According to DFT (PBEsol), orthorhombic K2LiVS4 (space group Fddd) (+2% biaxial strain in the (001) plane, other dimensions held) has a mean distance to the nearest neighbour of 2.462 Å, a shortest distance from V to its first shell of neighbours of 2.150 Å and a longest distance from V to its first shell of neighbours of 2.150 Å.
At the r2SCAN meta-GGA level, Ruddlesden-Popper Sr2SnO4 (space group I4/mmm) shows a lattice constant a of 4.063 Å, a lattice constant c of 12.66 Å, a density of 5.690 g/cm³, a mean distance to the nearest neighbour of 2.150 Å, a shortest distance from O to its first shell of neighbours of 2.031 Å and a longest distance from O to its first shell of neighbours of 2.066 Å. Measurements on it find a = 4.037, c = 12.53 Å (K2MgF4 type).